Computed values

low-cristobalite SiO2(101) (single-silanol coverage: 4.9 nm⁻²), band of the scissor of OH2 bonded to Mg (one mode per cell) at the reacting site before the step Mg-O-H* + Hf(NMe2)4 → Mg-O-Hf(NMe2)3* + HNMe2 (earlier: MgCp2 binds at O-H and loses Cp as CpH, then H2O replaces the grafted group's Cp with OH, releasing CpH), computational cell 1.6 nm² in area
functional: r2SCAN+rVV10
remark: such values missed their lab check in r2SCAN+rVV10; other bonds also changed, which the equation doesn't show
harmonic frequency: 1624 cm-1
harmonic band position after H → D exchange: 1188 cm-1

clean (0001) surface of ruthenium, band of the symmetric Ti-Cl stretch of Cl bonded to Ru and Ti (mixed with the Ti-Cl stretch of Cl bonded to two Ru and Ti; Ru-Ti stretch of Ti bonded to three Cl and Ru; one mode per cell) at the reacting site after the step TiCl4 → TiCl3* + Cl*, computational cell 1.0 nm² in area
functional: DFT-PBEsol
remark: such values missed their lab check in r2SCAN+rVV10; the product may have lower forms
harmonic frequency: 328 cm-1

4H-SiC [P63mc], P on Si's site next to S on C's site, 4H polytype, charge +1, Cs symmetry, local vibrational mode: the highest of 3, mostly of atoms other than the defect's P, in a phonon gap
functional: RPBE at r2SCAN's lattice
remark: its lab check passed, but had no case like this
harmonic vibrational frequency: 684 cm-1

(0001)-oriented α-Al2O3 with a bare surface, band of the antisymmetric C-H stretch of CH3 bonded to Si (5 modes per cell) at the reacting site after the step SiMe3Cl → SiMe3* + Cl*, computational cell 1.4 nm² in area
functional: r2SCAN+rVV10
remark: such values missed their lab check in r2SCAN+rVV10; other bonds also changed, which the equation doesn't show; the product may have lower forms
intensity-weighted mean harmonic frequency: 3108 cm-1
Morse-corrected vibrational frequency: 2979 cm-1
harmonic band position after H → D exchange: 2298 cm-1

Y2O3(111) (bixbyite, hydroxylated, 3.1 bridging OH/nm²), gain peak (mostly the symmetric C-H stretch of CH3 bonded to Si; the lower in wavenumber of 2 such) in the infrared difference spectrum (after less before, reacting groups only, field normal to the surface, 20 cm-1 line width) of the step O-H* + SiMe3(NMe2) → O-SiMe3* + HNMe2, computational cell 1.9 nm² in area
functional: r2SCAN+rVV10
remark: such values missed their lab check in r2SCAN+rVV10; the product may have lower forms
harmonic frequency: 2949 cm-1

ordered Hf0.5Zr0.5O2 [Pc], W_Hf-H_i complex, polar orthorhombic phase, Hf and Zr in alternate (001) planes, charge +1, C1 symmetry, local vibrational mode: the 3rd highest of 3, a bend or wag of H across its bond to O
functional: RPBE at r2SCAN's lattice
remark: may lie within the host's longitudinal optical band
harmonic vibrational frequency: 797 cm-1

β-Si3N4(0001) with 6.0 NH2/nm² and 6.0 NH/nm², band of the rock of CH3 bonded to Si (the lower in wavenumber of 2 such; one mode per cell) at the reacting site after the step N-H* + SiMe2(NMe2)2 → N-SiMe2(NMe2)* + HNMe2, computational cell 1.5 nm² in area
functional: DFT-PBEsol
remark: such values missed their lab check in r2SCAN+rVV10; the product may have lower forms
harmonic frequency: 718 cm-1

otherwise H-covered Si(111), band of the rock of SiH3 bonded to Si (2 modes per cell) at the reacting site after the step Si2H6(g) → Si2H5* + H* (at two neighbouring top atoms (bare Si and bare Si)), 1.2 nm² cell
functional: DFT-PBEsol
remark: the product may have lower forms
intensity-weighted mean harmonic frequency: 481 cm-1

monoclinic HfO2, Mg_Hf-S_O complex, charge +2, at a 3-fold site of O, C1 symmetry, local vibrational mode: the highest of 2, mainly a stretch of O-S
functional: DFT-r2SCAN
remark: its lab check passed, but had no case like this
harmonic vibrational frequency: 930 cm-1
harmonic vibrational wavenumber after ³²S → ³⁴S isotopic substitution at the S atom of the defect: 923 cm-1
harmonic wavenumber after ¹⁶O → ¹⁸O isotopic substitution of one oxygen atom 1.57 Å from the defect's sulfur: 895 cm-1

cubic In2O3, C_O-Ga_In complex, charge +4, C1 symmetry, further mode above the host's phonon bands: the 5th highest of 5 calculated, largest on an O with 1 Ga and 3 In as neighbours
functional: DFT-r2SCAN
remark: the defect has a further local mode, which wasn't calculated
harmonic vibrational frequency: 644 cm-1

amorphous InGaZnO4 with 6.9 OH/nm², band of the antisymmetric Si-O stretch of O bonded to Ga and Si (one mode per cell) at the reacting site after the step O-H* + O-Si(SiCl3)Cl2* → (O)2Si(SiCl3)Cl* + HCl (earlier: Si2Cl6 binds at O-H and loses Cl as HCl; SiCl3 = trichlorosilyl), computational cell 1.2 nm² in area
functional: DFT-PBEsol
remark: such values missed their lab check in r2SCAN+rVV10; one small patch, and a learned potential made the glass; another conformer than in r2SCAN+rVV10; the product may have lower forms
harmonic frequency: 996 cm-1

clean (110) surface of molybdenum, band of the C-C stretch of CH bonded to two C and Mo (mixed with the bend of CH bonded to two C and Mo; the highest in wavenumber of 3 such; one mode per cell) at the reacting site after the step C5H5* → C5H4* + H* (earlier: Cp is adsorbed alone), computational cell 1.1 nm² in area
functional: rev-vdW-DF2
remark: such values missed their lab check in r2SCAN+rVV10; the product may have lower forms
harmonic frequency: 1325 cm-1